First-principles data

## amorphous SiO2 with 4.1 OH per nm², tetraisopropoxohafnium adsorbed on a full inhibitor layer of acetic acid (bound by AcOH + OH* → C2H3O2* + H2O; 3.4 per nm²), less one molecule per cell,, 1.45 nm² cell
ωB97M-V//r2SCAN+rVV10 results
remark: not checked against measurements; one patch of a glass that a learned potential made; the slab has a lower form
adsorption energy of the intact molecule, negative when bound: -1.90 eV